Calculations on HfSiC2 (P3m1, trigonal) with LDA (remark: doubtful) yield an ε∞ (isotropic average) of 11.71 and a polarization-averaged long-wavelength refractive index of 3.422.